Computed values

crystal	symmetry	theory	lattice parameter a [Å]	cell length b [Å]	lattice parameter c [Å]	β [degrees]
CeMoO4Cl	Pc	r²SCAN+U	9.585	5.846	7.906	90.02